DFT results

We ran DFT-r2SCAN on the Sb_As defect in In2PAs [P4/mmm] (1 out of 8) and found that its density of states within about 0.4 eV of the Fermi energy is 0.493 states/eV per atom.